First-principles data

We ran SevenNet-l3i5 (machine-learned potential) on wurtzite-stannite CdCu2SiSe4 (+2% [010] uniaxial strain) (remark: without LO-TO splitting) and found that its ω_max(Γ) is 385 cm^-1.

We ran r2SCAN meta-GGA on InAuNi2 (space group P4/mmm) and found that its average volume per atom is 14.4 Å³ per atom.